Computed values

trigonal AgInP2Se6 in #163
functional: r²SCAN with spin–orbit coupling
remark: The undoped crystal's own electrons and holes change the coefficient by 10 μV/K or more up to 10¹⁹ per cm³ at 900 K, and the second set's often at heavier doping and lower temperature too. Those values hang on the gap, and on giving electrons and holes the same relaxation time. r2SCAN usually makes a gap too narrow. HSE06 gives these bands a gap of 1.42 eV
conductivity-to-relaxation-time ratio (undoped, a direction, 600 K): 0.0012 ×10¹⁸ per Ω m s
conductivity-to-relaxation-time ratio (undoped, a direction, 900 K): 0.044 ×10¹⁸ per Ω m s
intrinsic σ/τ along c at 600 K: 0.00071 ×10¹⁸ per Ω m s
intrinsic σ/τ along c at 900 K: 0.026 ×10¹⁸ per Ω m s

delta1-LiZnPO4
functional: r²SCAN
pressure coefficient of the highest-frequency mode: 5.8 cm-1/GPa
mode Grüneisen parameter of the highest-frequency phonon: 0.30
minimum mode Grüneisen parameter for frequencies at or above 50 cm-1: -1.0
bulk modulus (K): 58 GPa

YSiF7 in P21
functional: r²SCAN
C46: 3.9 GPa

tetragonal perovskite TiSnO3 in P4mm
functional: HSE06
high-frequency dielectric constant ε∞: 5.62
n: 2.37
optical anisotropy Δn: 0.029
below-gap reflectance: 0.165
electronic dipole polarizability: 9.60 Å³ per formula unit

Sr(H2PO2)2 in C2/c, holes
functional: r²SCAN with spin–orbit coupling
maximum power factor per unit relaxation time (PF/τ) at room temperature: 12 ×10¹⁰ W/(m K² s)
maximum power factor per unit relaxation time (PF/τ) at 600 K: 17 ×10¹⁰ W/(m K² s)
maximum power factor per unit relaxation time (PF/τ) at 900 K: 17 ×10¹⁰ W/(m K² s)

trigonal Th2N2Se in #164, T/K = 600
functional: r²SCAN
median heat-carrier speed in the least thermally conductive direction: 1.6 km/s
median phonon scattering time for heat-carrying modes in the direction of poorest heat conduction: 15 ps

Rb3SiF7 in P4/mbm
functional: HSE06
high-frequency dielectric constant ε∞: 1.97
n: 1.40
optical anisotropy Δn: 0.007
below-gap reflectance: 0.028
electronic dipole polarizability: 10.6 Å³ per formula unit

Mg2NiO3 in P-3m1
functional: r²SCAN+U and HSE06
static dielectric constant: 10

Cs3VO(CO3)(O2)2 in Cm, holes
functional: HSE06 with spin–orbit coupling
remark: The holes are so heavy that they may hop rather than move in bands, which the calculation assumes
Seebeck coefficient α for a doping density of 1e+18/cm³ at 600 K: 785 μV/K
Seebeck coefficient α for a doping density of 1e+19/cm³ at 600 K: 586 μV/K
Seebeck coefficient α for a doping density of 1e+20/cm³ at 600 K: 387 μV/K
Seebeck coefficient α for a doping density of 1e+21/cm³ at 600 K: 180 μV/K

orthorhombic SrNb2O4 in #57
functional: r²SCAN
E_above_hull: 0.0 meV atom⁻¹
cohesive energy (E_coh): 6.61 eV per atom
theoretical density: 5.97 g/cc

wurtzite-stannite Cu2CdSiSe4
functional: r²SCAN
hole Fröhlich mass: 0.71 m₀
Fröhlich effective mass for electrons: 0.12 m₀

monoclinic ZnSiP in #12
functional: HSE06 with spin–orbit coupling
S (undoped, highest-σ direction, 300 K): -3 μV/K
S (undoped, highest-σ direction, 600 K): -26 μV/K
S (undoped, highest-σ direction, 900 K): -41 μV/K
thermopower S at room temperature (undoped, direction of second-highest electrical conductivity): -165 μV/K
thermopower S at 600 K (undoped, direction of second-highest electrical conductivity): -92 μV/K
thermopower S at 900 K (undoped, direction of second-highest electrical conductivity): -53 μV/K

Ba3SiO5 in I4/mcm, holes
functional: r²SCAN with spin–orbit coupling
Seebeck coefficient α for a doping density of 1e+18/cm³ at room temperature: 719 μV/K
Seebeck coefficient α for a doping density of 1e+19/cm³ at room temperature: 521 μV/K
Seebeck coefficient α for a doping density of 1e+20/cm³ at room temperature: 328 μV/K
Seebeck coefficient α for a doping density of 1e+21/cm³ at room temperature: 153 μV/K

rhombohedral FeBr3 in #148, T/K = 600
functional: r²SCAN+U+rVV10
grain-interior phonon thermal conductivity parallel to a at 100 nm grain size: 1.4 W/m·K
grain-interior phonon thermal conductivity parallel to b at 100 nm grain size: 1.4 W/m·K
grain-interior phonon thermal conductivity parallel to c at 100 nm grain size: 0.30 W/m·K

Si2Se3S in Cm, electrons
functional: r²SCAN with spin–orbit coupling
Seebeck coefficient α for a doping density of 1e+18/cm³ at 900 K: -632 μV/K
Seebeck coefficient α for a doping density of 1e+19/cm³ at 900 K: -435 μV/K
Seebeck coefficient α for a doping density of 1e+20/cm³ at 900 K: -243 μV/K
Seebeck coefficient α for a doping density of 1e+21/cm³ at 900 K: -96 μV/K

CsTlO2 in R-3m
functional: r²SCAN
αe: 1.33
electron polaron stabilization energy: 63 meV
electron effective mass including polaronic renormalisation: 0.42 m₀
effective LO phonon energy ħω_LO: 46 meV

orthorhombic BaCuScSe3 in #63
functional: HSE06 with spin–orbit coupling
undoped electrical conductivity over relaxation time at 900 K: 0.00088 ×10¹⁸ per Ω m s

YMoN3 in P21/m, at 300 K
functional: r²SCAN
median heat-carrier speed in the most thermally conductive direction: 2.8 km/s
median lifetime of heat-carrying phonons along the direction of highest thermal conductivity: 13 ps

cubic In7AlSb8 in #216
functional: r²SCAN+rVV10 and r²SCAN
frequency of the most intense IR-active phonon: 181 1/cm
intensity of the strongest infrared line: 970 km/mol
total infrared absorption intensity: 2218 km/mol
highest polar LO phonon frequency: 291 1/cm

MgGeSb2 in I-42d, holes
functional: r²SCAN with spin–orbit coupling
remark: The undoped crystal's own electrons and holes change the coefficient by 10 μV/K or more up to 10¹⁸ per cm³ at 600 K and up to 10¹⁹ at 900 K, and the second set's often at heavier doping and lower temperature too. Those values hang on the gap, and on giving electrons and holes the same relaxation time. r2SCAN usually makes a gap too narrow. HSE06 gives these bands a gap of 0.87 eV
maximum power factor per unit relaxation time (PF/τ) at room temperature: 4.7 ×10¹⁰ W/(m K² s)
maximum power factor per unit relaxation time (PF/τ) at 600 K: 15 ×10¹⁰ W/(m K² s)
maximum power factor per unit relaxation time (PF/τ) at 900 K: 28 ×10¹⁰ W/(m K² s)

triclinic SrCo2(PO4)2 in #2, T/K = 600
functional: r²SCAN+U
median free path of the heat carriers: 15 nm
median speed of heat-carrying phonons: 2.6 km/s
median phonon lifetime (heat-carrying modes): 4.1 ps

ScWO4 in Cmmm
functional: r²SCAN+U
single-axis rms displacement u_rms (Sc, 298 K): 0.067 Å
single-axis rms displacement u_rms (W, 298 K): 0.055 Å
single-axis rms displacement u_rms (O, 298 K): 0.075 Å

tetragonal Mg2SnSiP4 in #82, n-type carriers
functional: r²SCAN with spin–orbit coupling
Seebeck coefficient α for a doping density of 1e+18/cm³ at 900 K: -664 μV/K
Seebeck coefficient α for a doping density of 1e+19/cm³ at 900 K: -466 μV/K
Seebeck coefficient α for a doping density of 1e+20/cm³ at 900 K: -274 μV/K
Seebeck coefficient α for a doping density of 1e+21/cm³ at 900 K: -124 μV/K

orthorhombic Ge4Se9 in #29
functional: r²SCAN and r²SCAN+rVV10
highest polar LO phonon frequency: 329 1/cm